{"formula": "scandium tin nitride Sc9Sn3N2", "sg": "P-3m1, #164", "xc": "DFT-r2SCAN", "N 2p orbital occupancy per atom": 4.2, "occupied N 2p band centre relative to EF [eV]": -4.71}
{"formula": "strontium zinc tungstate", "sg": "Fm-3m, #225", "xc": "DFT-r2SCAN", "Zn 3d orbital occupancy per atom": 9.9, "normalized first moment of the occupied Zn 3d projected density of states about the VBM [eV]": -3.98, "W 5d orbital occupancy per atom": 3.1, "normalized first moment of the occupied W 5d projected density of states about the VBM [eV]": -4.56, "O 2p orbital occupancy per atom": 5.1, "normalized first moment of the occupied O 2p projected density of states about the VBM [eV]": -2.43}